Calculated properties

At the HSE06 on r2SCAN geometries level, Zn2SnO4 (P4122) with Ta on 12.5% of the Sn sites (1.5×10²¹ cm⁻³) (periodic array of neutral dopants, at the undoped r2SCAN lattice, no spin-orbit coupling) (remark: not checked against measurements) shows a mean energy of the Ta d level in the conduction band relative to the VBM of 5.58 eV, an offset from the valence band maximum to the low-energy edge of the tantalum d resonance in the conduction band of 5.17 eV, a top of the Ta d states in the conduction band, measured from the valence band maximum of 5.88 eV, an electron filling of the tantalum d level resonant with the conduction band of 0.0 % and a Ta contribution to the Ta d-derived level in the conduction band of 49 %.